First-principles data

We ran PW6B95-D3(BJ)//ωB97X-D3(BJ) on the gas-phase reaction WF6 + cyclo[NHSiH2NHSiH2] → W(NHSiH2NHSiH2F)F5 (second reactant: a molecular model of a silazane ring of two Si; surface modeled: silicon nitride) (remark: not checked against measurements; a structure keeps a stray imaginary mode) and found that its activation enthalpy at 298 K (from separated reactants, singlet path) is -8.6 kJ/mol. We ran rev-vdW-DF2//r²SCAN+rVV10 on HfCl4 adsorbed on bare diamond(100), with symmetric dimers (2×1) (coverage 0.99 per nm², intact) (remark: the same calculation in r2SCAN+rVV10 missed its lab check) and found that its adsorption energy (negative if bound) is -1.41 eV. We ran DFT-PBEsol on cubic zinc-blende AlN with 4.17% of the cations substituted by B (zero stress, one Al$_{46}$B$_{2}$N$_{48}$ special quasirandom structure (SQS)) (remark: not checked against measurements) and found that its energy relative to the wurtzite phase is 43.0 meV per formula unit. When an O atom (bonded to 2 Ga and 2 Zn; 3.90 Å from the defect) at interstitial H (charge -1; as a hydroxyl; nearest metals Ga at 2.2 Å, Ga at 2.4 Å, Zn at 2.4 Å, Zn at 2.6 Å and Zn at 2.7 Å) in amorphous GaZnO_x (Ga/Zn = 1/1) is calculated with DFT (r2SCAN) (remark: not checked against measurements; a learned potential made the glass; metals trap two of the electrons, and in HSE06 such forms are almost never as stable as charge +1; includes a lasting rearrangement of the glass; without the cell's charged background, about 0.2 eV higher per unit of positive charge; with the core hole its sign may differ), the initial-state O 1s binding-energy shift (relative to its element's mean in the defect-free film) is 0.38 eV and the initial-state O 1s binding-energy shift (relative to the same atom without the defect) is 0.00 eV. When the elementary step N$_{2}$H$_{4}$* + Cl* → NH$_{2}$NH* + HCl* on Cu(111) is calculated with harmonic transition-state theory on optB88-vdW//rev-vdW-DF2 (remark: the same calculation in rev-vdW-DF2 missed its lab check on barriers; a lower minimum than the products' lies just after the saddle), the log10 of the backward rate constant in s⁻¹ (300 °C, per site at unit coverages) is 11.9. We ran ωB97M-V//r²SCAN+rVV10 on the etch step (*Si)SiBr3 → *SiBr + SiBr2(g) (SiBr2 leaving) on Si(111) whose top-layer Si atoms each carry one H (A = 1.15 nm² per surface cell) (remark: not checked against measurements) and found that its reaction energy (to the adsorbed products, before desorption) is 1.30 eV. When Ca$_{5}$Hg$_{3}$ (space group I4/mcm) (geometry optimized at the r²SCAN level) is calculated with LAK + Boltzmann transport with a constant relaxation time (remark: the same calculation in r2SCAN missed its lab check on Hall coefficients for a constant mean free path), the ordinary weak-field Hall coefficient at 295 K (negative if electron-like) (field along a) is 0.864 ×10⁻¹⁰ m³/C, the ordinary weak-field Hall coefficient at 295 K (negative if electron-like) (field along c) is -4.69 ×10⁻¹⁰ m³/C and the ordinary weak-field Hall coefficient at 295 K (negative if electron-like) (averaged over directions) is -0.988 ×10⁻¹⁰ m³/C. We ran r²SCAN-D4//ωB97X-D3(BJ) on the gas-phase dissociative ionization e⁻ + Mo(cod)(CO) → Mo(cod) + CO⁺ + 2 e⁻ (cod: 1,5-cyclooctadiene) (remark: not checked against measurements) and found that its thermochemical threshold energy at 0 K is 15.51 eV. We ran r²SCAN+rVV10 on a vacancy of Se beside a vacancy of Se across the layer in free-standing monolayer GeSe (puckered) (remark: the same atoms are lower as another defect; an unsure charge correction; such values missed their lab check) and found that its transition level above valence band (-1/-2) is 1.82 eV, its transition level below conduction band (-1/-2) is -0.21 eV and its transition level relative to the vacuum level (-1/-2) is -3.17 eV. We ran DFT (r2SCAN) on Si on Ta's site at the coherent twin boundary on (112) in Ta (space group Im-3m) (after sliding sideways from the ideal structure) (remark: not checked against measurements) and found that its segregation energy (on the site nearest the fault plane, negative if bound) is -0.177 eV. We ran HSE06 on r²SCAN geometries on an O atom (bonded to 2 In and 1 Zn; to 3 In and 1 Zn without the defect; 3.18 Å from the defect) at an O vacancy holding two H (charge 0; as two H on metals; the missing O was bonded to 4 Zn; nearest metals Zn at 1.9 Å, Zn at 2.0 Å, Zn at 2.1 Å, Zn at 2.1 Å and Zn at 3.7 Å) in In-Ga-Zn oxide (amorphous, 1:1:4 metal atomic ratio) (remark: such values missed their lab check; a learned potential made the glass; includes a lasting rearrangement of the glass) and found that its quadrupole coupling C_Q of ¹⁷O is 5.49 MHz. We ran ωB97M-V/C-PCM//B3LYP-D4 on the conversion of S(O)$_{2}$(OH)(OOH) and Si$_{2}$H$_{6}$ to H$_{2}$SO$_{4}$ and SiH$_{3}$(OSiH$_{3}$) in an aqueous medium (solutes in molecular (undissociated) form, 1 M in pure water, implicit solvation only) (remark: checked against only a few measurements) and found that its Gibbs energy of reaction at 25 °C is -526.2 kJ/mol.